First-principles data

Crystal, Symmetry, Functional, Result
Ba3ZnSb2O9, P-3m1, r2SCAN meta-GGA, "electrons per atom (filled shells, Sb 5p) 1.1; band centre from the valence band top (filled shells, Sb 5p) -4.54 eV; electrons per atom (filled shells, O 2p) 5.2; band centre from the valence band top (filled shells, O 2p) -1.89 eV"
β-dysprosium, -, r2SCAN meta-GGA, "electrons per atom (filled shells, Dy 5d) 2.1; band centre from the Fermi level (filled shells, Dy 5d) -1.08 eV"
Ga₄PtRh₃Y₂, P4̄m2, r2SCAN meta-GGA, "electrons per atom (filled shells, Y 4d) 1.8; band centre from the Fermi level (filled shells, Y 4d) -2.75 eV; electrons per atom (filled shells, Rh 4d) 8.4; band centre from the Fermi level (filled shells, Rh 4d) -2.64 eV; electrons per atom (filled shells, Pt 5d) 8.9; band centre from the Fermi level (filled shells, Pt 5d) -3.90 eV"
RhRuY₄, C2/c, r2SCAN meta-GGA, "electrons per atom (filled shells, Y 4d) 1.9; band centre from the Fermi level (filled shells, Y 4d) -1.95 eV; electrons per atom (filled shells, Ru 4d) 7.5; band centre from the Fermi level (filled shells, Ru 4d) -2.14 eV; electrons per atom (filled shells, Rh 4d) 8.4; band centre from the Fermi level (filled shells, Rh 4d) -2.59 eV"